YScPt2 (space group Fm-3m), Hf substituting for Sc, 1 in 8 by HSE06 -> average DOS within approximately ±0.4 eV of the Fermi level 0.457 states/eV per atom
In$_{3}$Te$_{4}$ (space group R$\bar{3}$m), tungsten incorporated on the indium sublattice (site 1 of 2), site fraction 1/12 by r2SCAN+rVV10 -> average DOS within approximately ±0.4 eV of the Fermi level 0.393 states/eV per atom
Mg$_{2}$NiSi (space group P6$_{3}$/mmc) by PBEsol -> average DOS within approximately ±0.4 eV of the Fermi level 0.299 states/eV per atom, Voigt–Reuss–Hill shear modulus 59.62 GPa, VRH-averaged elastic modulus E 145.1 GPa, C11 208.2 GPa, C12 76.25 GPa, C13 37.57 GPa
TaWSSe3 (space group P-6m2), neutral Se vacancy (site 3 of 3), 36-atom cell by HSE06 -> average DOS within approximately ±0.4 eV of the Fermi level 0.345 states/eV per atom
Y$_{4}$RuIr (space group C2/c), neutral missing yttrium atom (4-fold site), cell size N$_{atoms}$ = 24 by LDA -> average DOS within approximately ±0.4 eV of the Fermi level 0.760 states/eV per atom
Pt3Te8 (space group R-3), neutral Pt vacancy, 33-atom cell by HSE06 -> average DOS within approximately ±0.4 eV of the Fermi level 0.384 states/eV per atom
PbSnS$_{2}$ (space group P3m1) by rVV10 -> average DOS within approximately ±0.4 eV of the Fermi level 0.047 states/eV per atom
Ti$_{3}$Ru$_{4}$Al (space group Pmmm), platinum incorporated on the ruthenium sublattice (next to 4 Al and 4 Ti), site fraction 1/16 by vdW-DF3-opt2 -> average DOS within approximately ±0.4 eV of the Fermi level 0.287 states/eV per atom
Mg$_{12}$RhIn$_{3}$ (space group P4/mmm), neutral hydrogen interstitial, cell size N$_{atoms}$ = 32 by HSE12s -> average DOS within approximately ±0.4 eV of the Fermi level 0.362 states/eV per atom
NaLiRa$_{2}$Ag$_{2}$As$_{4}$ (space group C222) by LAK -> average DOS within approximately ±0.4 eV of the Fermi level 0.105 states/eV per atom
MgSnS2 (space group Pmmm) by PBEsol -> average DOS within approximately ±0.4 eV of the Fermi level 0.067 states/eV per atom
Mo$_{6}$ScCo$_{17}$ (space group C2) by r2SCAN -> average DOS within approximately ±0.4 eV of the Fermi level 0.956 states/eV per atom
Sc$_{2}$HfRu$_{3}$ (space group P$\bar{3}$m1), neutral ruthenium on the hafnium site, cell size N$_{atoms}$ = 36 by PBEsol -> average DOS within approximately ±0.4 eV of the Fermi level 0.673 states/eV per atom
BaMg$_{2}$ (space group P6$_{3}$/mmc), neutral missing magnesium atom (12-fold site), cell size N$_{atoms}$ = 36 by SCAN -> average DOS within approximately ±0.4 eV of the Fermi level 0.793 states/eV per atom
Hf2ZrNbN4 (space group Pmm2), neutral Hf vacancy (site 1 of 2), 32-atom cell by HSE06 -> average DOS within approximately ±0.4 eV of the Fermi level 0.228 states/eV per atom
MgRh$_{2}$NiC (space group P4/mmm), neutral missing magnesium atom, cell size N$_{atoms}$ = 30 by HSE06 -> average DOS within approximately ±0.4 eV of the Fermi level 0.429 states/eV per atom